DFT results

r2SCAN+rVV10 predicts that Au3HfTe4 (P-43m) has a mean Bader basin volume (Au) of 26.8 Å³, a mean Bader basin volume (Hf) of 14.9 Å³ and a mean Bader basin volume (Te) of 34.3 Å³.

r2SCAN+rVV10 gives AuCl7Te (P-1) an electrons per atom (filled shells, Au 5d) of 9.0, a band centre from the valence band top (filled shells, Au 5d) of -3.87 eV, an electrons per atom (filled shells, Te 5s) of 1.9, a band centre from the valence band top (filled shells, Te 5s) of -11.06 eV, an electrons per atom (filled shells, Te 5p) of 2.7 and an electrons per atom (filled shells, Cl 3p) of 5.3.

DFT-r2SCAN predicts that C2SSeY4 (P-6m2) has a gap slope with pressure of -22.4 meV/GPa, a computed gap slope with log volume of 2.40 eV, a computed least direct gap slope with log volume of 2.42 eV and a hydrostatic bulk modulus of 107 GPa.

DFT-r2SCAN gives Ba4GaIr2O10 (Cmc2_1) an elastic constant (C11) of 178 GPa, an elastic constant (C12) of 75.7 GPa, an elastic constant (C13) of 60.6 GPa, an elastic constant (C22) of 157 GPa, an elastic constant (C23) of 85.7 GPa and an elastic constant (C33) of 158 GPa.

DFT-r2SCAN predicts that NiSn2Y2 (C2/m) has a log moment slope with log volume of 0.04 and a hydrostatic bulk modulus of 83.5 GPa.

DFT-r2SCAN gives TiRh3Al2 (P4/mmm) a unscreened plasma energy of free electrons of 3.74 eV, a least unscreened plasma energy over polarisations of 2.58 eV, a lowest plasmon of 17.84 eV, a sunlight absorbed by an opaque piece of 50 %, a daylight through a 10 nm film of 34 % and a width of hyperbolic range of 0.00 eV.

r2SCAN+U shifted to the HSE06 gap predicts that RbFe(SeO3)(SeO4) (R-3m) has a refractive index at long wavelengths of 1.79, an electronic permittivity of 3.22, a refractive index at 589 nm of 1.84, a birefringence at long wavelengths of 0.112, a birefringence at 589 nm of 0.131 and a Abbe number of 22.

r2SCAN+rVV10 shifted to the HSE06 gap gives β-hafnium nitride bromide an onset of direct absorption at 1 per μm of 4.20 eV, a computed onset above band gap of 1.41 eV, an onset of direct absorption at 10 per μm of 4.46 eV, a direct absorption at 589 nm of 0.00 per μm and an efficiency of an ideal solar cell 0.5 μm thick by direct absorption of 0.2 %.

DFT-r2SCAN predicts that Cr3CuNi12 (P4/mmm) has an electrons per atom (filled shells, Cr 3d) of 5.1, a band centre from the Fermi level (filled shells, Cr 3d) of -2.49 eV, an electrons per atom (filled shells, Ni 3d) of 8.8, a band centre from the Fermi level (filled shells, Ni 3d) of -2.13 eV, an electrons per atom (filled shells, Cu 3d) of 9.7 and a band centre from the Fermi level (filled shells, Cu 3d) of -2.91 eV.

DFT-r2SCAN predicts that Ca5Pd6Sr (Immm) has an elastic constant (C44) of 23.5 GPa, an elastic constant (C55) of 19.6 GPa and an elastic constant (C66) of 23.9 GPa.

DFT-r2SCAN gives AlMgScZn (Pmmm) an interband ε2 (0.5 eV) of 37, an interband ε2 (0.75 eV) of 30, an interband ε2 (1 eV) of 25, an interband ε2 (1.25 eV) of 19, an interband ε2 (1.5 eV) of 20 and an interband ε2 (2 eV) of 20.

DFT-HSE06 predicts that MnFeBr4 (C2/m) has a computed band gap of 3.19 eV.

DFT-HSE06 predicts that Rb2LiUS4 (P2/m) has a computed least direct gap of 2.34 eV.

DFT-HSE06 predicts that Br6CsGdNa2 (R3) has a computed least direct gap of 5.39 eV.

r2SCAN+rVV10 gives Br2I4TcTl2 (C2/m) a mean Bader charge (Tl) of 0.68 e, a mean Bader charge (Tc) of 1.15 e, a mean Bader charge (I) of -0.38 e and a mean Bader charge (Br) of -0.50 e.

r2SCAN+rVV10 predicts that AlScSr2Te5 (Cmc2_1) has a mean electron mass of 0.59 m_e.

DFT-r2SCAN gives Pd9AuIn2 (P4/mmm) a bulk modulus of 166 GPa.

r2SCAN+U+rVV10 gives Cl10Cr3K4 (I4/mmm) a mean Bader basin volume (K) of 21.8 Å³, a mean Bader basin volume (Cr) of 10.7 Å³ and a mean Bader basin volume (Cl) of 30.0 Å³.

DFT-r2SCAN predicts that N3VZn2 (Cmc2_1) has a mean Bader charge (Zn) of 1.16 e, a mean Bader charge (V) of 1.99 e and a mean Bader charge (N) of -1.44 e.

r2SCAN+rVV10 gives C10H8CoN2S2 (C2/c) an elastic constant (C11) of 36.0 GPa, an elastic constant (C12) of 31.1 GPa, an elastic constant (C13) of 6.0 GPa, an elastic constant (C22) of 39.7 GPa, an elastic constant (C23) of 7.0 GPa and an elastic constant (C33) of 13.9 GPa.

DFT-r2SCAN predicts that Ni6SiSn2 (P-62m) has a mean Bader charge (Ni) of -0.21 e, a mean Bader charge (Sn) of 0.30 e and a mean Bader charge (Si) of 0.64 e.

DFT-r2SCAN gives IrRuV2 (Immm) an electrons per atom (filled shells, V 3d) of 3.8, a band centre from the Fermi level (filled shells, V 3d) of -2.39 eV, an electrons per atom (filled shells, Ru 4d) of 7.3, a band centre from the Fermi level (filled shells, Ru 4d) of -2.89 eV, an electrons per atom (filled shells, Ir 5d) of 7.9 and a band centre from the Fermi level (filled shells, Ir 5d) of -3.71 eV.

r2SCAN + SOC gives K3S2Te (P-62m) a valence spin splitting of 0.00 meV and a conduction spin splitting of 0.00 meV.

DFT-r2SCAN gives AgMg2Rh (Fm-3m) an electrons per atom (filled shells, Rh 4d) of 9.0, a band centre from the Fermi level (filled shells, Rh 4d) of -2.00 eV, an electrons per atom (filled shells, Ag 4d) of 9.9 and a band centre from the Fermi level (filled shells, Ag 4d) of -5.58 eV.